First-principles data

| formula | space group | system | method | remark | result |
|---|---|---|---|---|---|
| HfNb3O6 | R-3 | (21-34) surface, ending in Hf0.5Nb0.5O2 (out of HfNb3O6) over Hf0.5Nb2.5O4 (out of HfNb3O6) and HfNb3O6, from the bulk band edges | HSE06 | - | ionization potential (IP) 3.92 eV |
| B1 YAs (110) | - | top layer YAs, then YAs | r2SCAN | - | direction-averaged surface stress (tensile positive) 0.9 N/m |
| Sr3CoIrO6 (01-12) | R-3c, #167 | top layer a half-occupied layer of SrCo, then O | r2SCAN | - | E_vac − E_F 2.72 eV |
| Zn4B6O13 (110) | I-43m, #217 | top layer a half-occupied layer of Zn, then 2 O, from the bulk band edges | HSE06 | - | electron affinity χ 2.47 eV |
| Sr4Ti5Si4O22 | C2/m | (010) surface, ending in half a plane of Ti2O12 over Sr4Ti3Si4O10 | r2SCAN | - | energy of occupied surface states above the valence band maximum 1.21 eV; direction-averaged surface stress (tensile positive) 1.6 N/m |
| Ag3Sn2Ge3P6 (211) | I-43m, #217 | top layer Ge2P2, then 2 Ag, from the bulk band edges | HSE06 | - | ionization potential (IP) 4.90 eV |
| HfTe3 | P2_1/m, #11 | (Hf_Te + Te_Hf) defect complex, charge: 0 | r²SCAN+rVV10 | ends as another defect, in which an exchanged atom lies far from the site that it was given | formation energy of a close antisite pair 2.66 eV |
| Mo2C | P-31m, #162 | molybdenum vacancy diffusion, path: the easiest that leads in all three directions | r²SCAN on a learned potential's paths | - | activation energy for migration in all three dimensions 2.60 eV |
| ordered Sr0.5Ca0.5N (001) | C2/m, #12 | top layer Ca, then N | r2SCAN | - | bulk CBM minus lowest unoccupied surface-state energy 0.13 eV; direction-averaged surface stress (tensile positive) 0.6 N/m |
| TmAu2 | I4/mmm | (101) surface, ending in Au over Tm | r2SCAN | - | E_vac − E_F 4.55 eV |
| Mg3ZnO4 | Cmmm | self-trapped hole | r2SCAN | - | stabilisation energy of the self-trapped state 0.63 eV; E_t − E_v 1.51 eV; lattice distortion energy 0.88 eV; barrier height for site-to-site hopping 0.20 eV |
| Ba2Cu2Cd2S5 | C2/m | interstitial H | r²SCAN with HSE06 band edges | - | 0–0 transition energy for electron capture starting from charge state 0 1.13 eV; reorganization energy for electron capture by the q = 0 defect 0.44 eV; average vibrational quantum for electron capture by a centre of charge 0 23 meV; Huang–Rhys factor (lower bound) for electron capture in the 0 charge state 18.9; classical activation energy for non-radiative electron capture by a centre of charge 0 0.27 eV; vertical emission energy for radiative electron capture by the 0 state 0.69 eV |
| KCu3Te2 | C2/m, #12 | H_i, at the defect's most favorable μ limit | r²SCAN with HSE06 band edges | - | charge-state +1 formation energy (E_F at the VB maximum) 1.64 eV; charge-state 0 formation energy (E_F at the VB maximum) 1.50 eV; charge-state -1 formation energy (E_F at the VB maximum) 1.68 eV |
| CHKN2 (011) | P2_12_12_1, #19 | top layer H, then H and N | r²SCAN+rVV10 | - | surface energy per unit area 0.30 J m⁻² |
| Be2C | Fm-3m | (331) surface, ending in Be over C, from the bulk band edges | r2SCAN | - | ionization potential (IP) 4.31 eV |
| antiperovskite Sr3GeO | Pnma, #62 | La_Sr, Wyckoff 4c, x = 0.01, y = 0.25, z = 0.06, in the chemical potential limit that most favors the defect | r²SCAN+rVV10 with HSE06 band edges | - | defect formation energy E^f for a mid-gap Fermi level 0.08 eV |
| wurtzite BeSe | P6_3mc, #186 | V_Se | HSE06 | further charges may be stable | trap level E_t − E_v (+2/0) 1.73 eV; trap depth E_c − E_t (+2/0) 2.39 eV; trap level E_t − E_v (0/-2) 3.31 eV; trap depth E_c − E_t (0/-2) 0.81 eV |
| Ag3PO4 | P-43n | (100) surface, ending in half a plane of Ag over 2 O | r2SCAN | - | theoretical surface band gap 0.59 eV |
| CuInSnSe4 | I-4 | (001) surface, ending in 2 Se over CuIn, from the bulk band edges | HSE06 | - | ionization potential (IP) 5.92 eV |
| rhombohedral YOF | - | interstitial hydrogen diffusion, singly negative | RPA+ on HSE06's orbitals | this method missed its lab check | activation energy for 3D migration 1.31 eV |
| monoclinic Ga2O3 | - | nearest-neighbor V_O–C_O pair | r2SCAN | - | metastable trap level E_t − E_v (+3/+2) 0.36 eV; metastable trap level E_t − E_v (+2/+1) 1.92 eV; metastable trap level E_t − E_v (+1/0) 1.82 eV; metastable acceptor ionization energy (0/-1) 2.85 eV; metastable trap level E_t − E_v (-1/-2) 2.75 eV |
| Sm3DyHo4 | Pmn21 | - | r2SCAN | - | mean atomic volume 33.0 Å3/atom |
| tetragonal LaOCl (001) | - | top layer Cl, then La | r2SCAN | - | surface energy per unit area 0.24 J m⁻² |
| Cu2MgSiS4 (105) | I-42m, #121 | top layer S, then Cu, Si, S and S, from the bulk band edges | HSE06 | - | electron affinity χ 2.97 eV |